Compound	System	Method	Remark	Result
elementary step AlClI3* → AlI3* + Cl* on the Al/Cu-terminated θ-CuAl2(101) surface	-	r2SCAN+rVV10//rev-vdW-DF2	this method puts whole depositions too far uphill	reaction energy relative to isolated adsorbed species, without coadsorbate interactions -0.93 eV
fragmentation of surface-bound SiH3SiHSiH3 into SiH3SiH and SiH3 adsorbates on NiSi(010) (Ni and Si in the terminating layer, unit cell edges b < a < c)	-	RPBE//rev-vdW-DF2	not checked against measurements; the surface itself rearranges; an adsorbate has partly split; a pose with a barely broken bond is lower	reaction energy relative to isolated adsorbed species, without coadsorbate interactions -0.51 eV
conversion of surface-bound Al(CH3)3 and MoF5 into surface-bound Al(CH3)3F and MoF4 on Mo(110)	-	rev-vdW-DF2	this method puts whole depositions too far uphill	reaction energy relative to isolated adsorbed species, without coadsorbate interactions -0.47 eV
CH3CH2I* → CH3CHI* + H* step on ruthenium(0001) carrying 1.9 preadsorbed 1,3-cyclohexadiene (chd) molecules per nm²	1.59 nm² cell, chd: 1,3-cyclohexadiene	RPBE//rev-vdW-DF2	not checked against measurements; an adsorbed state may be short-lived	reaction energy relative to isolated adsorbed species, without coadsorbate interactions 1.66 eV
the reaction CHCCHC* → 2 CHC* on Ir(100)	-	optB88-vdW//rev-vdW-DF2	not checked against measurements	reaction energy relative to isolated adsorbed species, without coadsorbate interactions -0.22 eV
a-SiCN:H with 21 at.% H (modeled as Si46N32C26H28)	reaction Si-N + HCl → Si-Cl + H-N of one molecule with one Si-N bond, mean over 3 typical bonds	rev-vdW-DF2 on r2SCAN+rVV10 geometries	the same calculation in r2SCAN+rVV10 missed its lab check on reaction energies; the glass is a bond-switching model; this glass's gap and easiest reactions may be those of defects; many such bonds gave no path; at some sites the attacked bond doesn't fully break	reaction energy relative to the gas-phase molecule and the pristine glass (negative = exothermic) 0.85 eV
the reaction Al(iPr-amd)I2* → AlI2* + iPr-amd* on Al-terminated Ni2Al3(10-11)	iPr-amd: N,N'-diisopropylacetamidinate	optB88-vdW//rev-vdW-DF2	this method puts whole depositions too far uphill	reaction energy relative to isolated adsorbed species, without coadsorbate interactions -0.35 eV
amorphous As2Se3	reaction Se-Se + HCl → Se-Cl + H-Se of one molecule with one Se-Se bond, at one 2.35 Å bond picked for a low transition state and for a low product, with the attacked Se bonded to 1 Se and 1 As, and the leaving Se to 1 Se and 1 As at an angle of 92° to the bond	r2SCAN on r2SCAN+rVV10 geometries	the same calculation in r2SCAN+rVV10 missed its lab check on reaction energies; a learned potential made the glass	reaction energy relative to the gas-phase molecule and the pristine glass (negative = exothermic) 0.53 eV
wurtzite-phase ZnO(10-10) carrying 3.0 terminal OH/nm², 3.0 bridging OH/nm² and 3.0 H2O/nm²	reaction O-H* + Si2Cl6 → O-Si(SiCl3)Cl2* + HCl (first ligand exchange; SiCl3 = trichlorosilyl), 1.34 nm² cell	rev-vdW-DF2//r2SCAN+rVV10	not checked against measurements	reaction energy ΔE, separated reactants → separated products -0.74 eV; energy change from separated reactants to products still adsorbed on the surface -0.90 eV; desorption energy E_des (gaseous product) 0.16 eV
bare Co(0001) surface	reaction Cl* + SiH3* → SiH3Cl (ligand's removal by a reducing agent's fragment; following SiH3Cl → SiH3* + Cl*; the grafted Si is bonded to three Co of the surface), 0.84 nm² cell	r2SCAN+rVV10	not checked against measurements	reaction energy with products at infinite separation 2.59 eV
reaction TiCpCl2* → TiCpCl* + Cl* on Si/Ti-terminated Ti5Si3(0001)	-	optB88-vdW//rev-vdW-DF2	this method puts whole depositions too far uphill; the program warned about an electronic state; an adsorbate's ring lies on the surface, and has nearly left its metal	reaction energy relative to isolated adsorbed species, without coadsorbate interactions -0.60 eV
ScF3(100) (5-fold-coordinated site)	ligand transfer F* + AlCl(CH3)2 → CH3* + AlFCl(CH3), which hands CH3 to a top Sc atom (originally bonded to 5 F; already with 2 CH3 in place of as many F), 1.62 nm² cell	HSE06-D3(BJ)//r2SCAN+rVV10	not checked against measurements; a ligand lies under the surface in that form	reaction energy with the surface in its lowest-energy configuration found, separated reactants to separated products 0.89 eV
amorphous Nb2O5	reaction Nb-O + H2S → Nb-SH + H-O of one molecule with one Nb-O bond, at one 1.83 Å bond picked for a low product, with the attacked Nb bonded to 5 O, and the leaving O to 2 Nb at an angle of 109° to the bond	r2SCAN on r2SCAN+rVV10 geometries	the same calculation in r2SCAN+rVV10 missed its lab check on reaction energies; a learned potential made the glass; other bonds change too; the search is unsure in glasses with a metal; the attacked bond doesn't fully break	reaction energy relative to the gas-phase molecule and the pristine glass (negative = exothermic) -0.26 eV
CH3CH2NH2(a) → CH2CH2NH2(a) + H(a) on CoSi2(110)-Co/Si	-	rev-vdW-DF2	not checked against measurements	reaction energy relative to isolated adsorbed species, without coadsorbate interactions -0.01 eV
a-Si2N2O slab carrying 1.7 NH2, 3.4 OH and 3.4 NH per nm² of surface	etch step (*NH)2(*O)SiF + HCl(g) → (*NH)2SiClF + *OH (HCl breaking the Si-O back bond), at the Si that starts bonded to F at 1.59, O at 1.64, N at 1.69 and N at 1.71 Å, whose 1.64 Å bond breaks, 1.18 nm² cell	RPBE//r2SCAN+rVV10	not checked against measurements; one patch of a glass that a learned potential made; one site of one small amorphous model; the surface is metastable, as it has a lower form	ΔEr for the best of the sites examined (separated reactants to product) 0.03 eV
reaction Si3H8* + Br* → SiH3SiH2SiH2* + HBr* on Si-terminated tetragonal WSi2(112) precovered with 6.4 Br per nm²	1.24 nm² cell	RPBE//rev-vdW-DF2	not checked against measurements; the surface itself rearranges; the layer rearranges into a higher form than its reference, and a lower one may exist; the layer rearranges into a lower form than its reference; the layer has a lower arrangement that the search missed	reaction energy relative to isolated adsorbed species, without coadsorbate interactions 1.57 eV
reaction Ru(Cp)* → Ru* + (Cp)* on Al-terminated RuAl(100) precovered with 7.4 Al per nm²	1.07 nm² cell	RPBE//rev-vdW-DF2	this method puts whole depositions too far uphill	reaction energy relative to isolated adsorbed species, without coadsorbate interactions 2.00 eV
elementary step MoOCl4(ads) + SiCl3(ads) → MoOCl3(ads) + SiCl4(ads) on Mo/Si-terminated tetragonal MoSi2(110)	-	RPBE//rev-vdW-DF2	this method puts whole depositions too far uphill	reaction energy relative to isolated adsorbed species, without coadsorbate interactions -0.20 eV
CHCHCCHCHCHCCO(a) → CHCHCCHCHCHC(a) + CO(a) on the rhodium (100) surface	-	optB88-vdW//rev-vdW-DF2	not checked against measurements	reaction energy relative to isolated adsorbed species, without coadsorbate interactions -0.62 eV
amorphous LaAlO3	reaction La-O + HCl → La-Cl + H-O of one molecule with one La-O bond, at one 2.43 Å bond picked as typical, with the attacked La bonded to 8 O, and the leaving O to 4 La at angles of 103°, 105° and 110° to the bond	PBE0-D3(BJ) on r2SCAN+rVV10 geometries	the same calculation in r2SCAN+rVV10 missed its lab check on reaction energies; a learned potential made the glass; other bonds change too; the search is unsure in glasses with a metal; the molecule falls apart with no barrier; the attacked bond doesn't fully break; includes a lasting rearrangement of the glass	reaction energy relative to the gas-phase molecule and the pristine glass (negative = exothermic) -0.53 eV
the reaction Al(CH3)3* → Al(CH3)2* + CH3* on Al-terminated γ-TiAl(110) precovered with 3.7 CH3CH(CH3)O per nm²	1.37 nm² cell	rev-vdW-DF2	this method puts whole depositions too far uphill; an adsorbed state may be short-lived; it may split as it lands; the layer rearranges into a higher form than its reference, and a lower one may exist; the search may have missed a lower arrangement of the layer	reaction energy relative to isolated adsorbed species, without coadsorbate interactions -0.93 eV
the reaction Si2H6* → SiH3SiH2* + H* on Si-terminated Mo3Si(110) precovered with 17.7 F per nm²	1.35 nm² cell	optB88-vdW//rev-vdW-DF2	not checked against measurements; the surface itself rearranges; it may split as it lands; the layer rearranges into a higher form than its reference, and a lower one may exist; an adsorbed state may be short-lived	reaction energy relative to isolated adsorbed species, without coadsorbate interactions 1.45 eV
reaction AlH(Cp)* → AlH* + (Cp)* on Al/Cu-terminated η2-CuAl(001) (axes b < c < a)	-	optB88-vdW//rev-vdW-DF2	this method puts whole depositions too far uphill	reaction energy relative to isolated adsorbed species, without coadsorbate interactions -0.34 eV
Si0.5Ge0.5(100)-(2×1) with its dimer atoms each bearing one Cl	etch step (*Si)GeCl3 + *Si-Cl → *Si-*Si + GeCl4(g), where the two that stay were already bonded before the step (GeCl4 leaving, with a neighbour's Cl; once the site has reacted with 2 Cl2), at a site where one Ge atom starts bonded to Cl at 2.17, Cl at 2.17, Cl at 2.17, Si at 2.52 Å, 1.22 nm² cell	HSE06-D3(BJ)//r2SCAN+rVV10	not checked against measurements; includes the strain of a crowded layer; one random arrangement of the alloy; the atom is taken from another neighbour than the equation's	ΔE_rxn (separated products, best site found) 0.41 eV